{"formula": "amorphous InGaZnO₄ (a-InGaZnO₄)", "case": "Zn atom (bonded to 4 O at 1.94 to 2.07 Å), defect-free, melt-quenched sample 8", "xc": "HSE06 on r2SCAN geometries", "remark": "such values missed their lab check; a learned potential made the glass", "electric quadrupole interaction constant C_Q(⁶⁷Zn) [MHz]": 25.1}